We ran transition-state theory on optB88-vdW//r2SCAN+rVV10 on the reaction [CH3O3S]* + Ru(EtCp)2 → EtCp* + [CH3O3S]Ru(EtCp) (Ru(EtCp)2 = bis(ethylcyclopentadienyl)ruthenium) at a full inhibitor layer of methanesulfonic acid (bound by MeSO3H + OH* → CH3SO3* + H2O; 0.7 per nm²) on methyl-functionalized amorphous SiO₂ (model of SiOCH) with 2.8 Si-CH₃/nm² and 1.4 OH/nm² (1.45 nm² cell, gas at 10 Pa) (remark: not checked against measurements; a higher saddle may lie on the way; from a constrained structure, not a true saddle; one patch of a glass that a learned potential made; the slab may have a lower form; with estimated vibrations) and found that its log10 of the rate constant from the adsorbed state in s⁻¹ at 250 °C is -23.7.